r2SCAN+rVV10 run on UHSeS (space group R3m) finished: conduction-band effective mass = 8.20 m₀